DFT results

| Crystal | Space group | System | Method | Remark | Result |
|---|---|---|---|---|---|
| AlCl₃ | - | Pb substitutional on Al (PbAl) in a sheet, 1/8 substitution | r2SCAN+rVV10 | - | net spin magnetization integrated over the cell 1 μ_B; largest local magnetic moment (spin contribution) 0.216 μ_B |
| TiNi$_{2}$Si$_{2}$(100) | P4/nmm | 3.6 Å film | DFT (PBEsol) | - | γ$_{surf}$ 2.02 J m-2 |
| NiCuAl$_{3}$ | - | (11$\bar{2}$0)-oriented film, about 8 Å thick, with Mg for the outermost Al | r2SCAN meta-GGA | - | E$_{vac}$ − E$_{F}$ 3.47 eV |
| ZnSiO3 | Ibam | Mn substituting for Si, 1 in 8 | HSE06 hybrid DFT | doubtful: it includes the strain energy of another functional's geometry | substitution energy 5.31 eV |
| Ti-Pt-Ag-Al compound Ti₂PtAgAl₂ | P6̄m2, No. 187 | - | DFT (PBEsol) | - | elastic constant C$_{33}$ 195.6 GPa; elastic constant C$_{44}$ 38.32 GPa; Poisson's ratio (Voigt–Reuss–Hill average) 0.332; isotropic aggregate V$_{P}$ 5.245 km s⁻¹; speed of sound (shear waves, polycrystal) 2.631 km s⁻¹; elastic-constant Debye temperature T$_{D}$ 352.3 K |
| Fr$_{3}$Y$_{2}$LuS$_{6}$ | C2/m | - | vdW-DF-cx | doubtful: it includes the strain energy of another functional's geometry | mixing enthalpy with respect to R$\bar{3}$m FrLuS$_{2}$ and R$\bar{3}$m FrYS$_{2}$ 0.657 meV per atom |
| Cs$_{2}$Mn$_{3}$Se$_{4}$ | Ibam | - | r2SCAN+rVV10 | not the ground state | largest local magnetic moment (spin contribution) 4.506 μ_B |
| MgZn$_{2}$Te$_{3}$ | I$\bar{4}$m2 | neutral Mg-on-Zn antisite defect (MgZn), 30-atom cell, from the pure elements | DFT-LDA | doubtful: it includes the strain energy of another functional's geometry | defect formation enthalpy ΔH$_{f}$ -0.87 eV |
| LaFe$_{2}$Si | - | (11$\bar{2}$0)-oriented film, about 8 Å thick (on the ordered crystal's own axes), with Ni for the outermost Fe | DFT (PBEsol) | - | total magnetic moment per atom 0.37 μ_B/atom |
| Na$_{5}$Cl$_{4}$Br(010) | C2/m | 8.0 Å film | MACE-MPA-0 (machine-learned potential) | - | γ$_{surf}$ 0.33 J m-2 |
| Hf$_{4}$ZrSe$_{10}$ | C2/m | neutral missing Hf atom (VHf) (site 2 of 2), 45-atom cell, from the pure elements | MS1 | doubtful: it includes the strain energy of another functional's geometry | defect formation enthalpy ΔH$_{f}$ 6.70 eV |
| Nb$_{2}$B$_{3}$ | C2/c | Ta replacing Nb (TaNb) (12-fold site), 1 in 20 | r2SCAN meta-GGA | - | lattice constant a 3.307 Å; lattice parameter b 19.49 Å; length of lattice vector c 3.127 Å; doped-site bond distance d$_{avg}$, averaged over the 12 nearest neighbours 2.450 Å; per-atom volume change ΔV/V$_{0}$ -0.076 % |
| TaPt2 | I4/mmm | Al substituting for Pt, 1 in 18 | HSE06 hybrid DFT | - | substitution energy 0.16 eV |
| MgLaY | I4mm | Cd replacing Mg (CdMg), 1 in 9 | r2SCAN meta-GGA | - | lattice constant a 3.836 Å; length of lattice vector c 12.90 Å; doped-site bond distance d$_{avg}$, averaged over the 12 nearest neighbours 3.506 Å; per-atom volume change ΔV/V$_{0}$ -0.342 % |
| LaYAgCu | F$\bar{4}$3m | - | DFT (PBEsol) | - | volume per atom 23.4 Å^3/atom |
| SrAuBi | P6$_{3}$/mmc | - | DFT (PBEsol) | - | theoretical energy separation between the highest filled and lowest empty states 0.000 eV |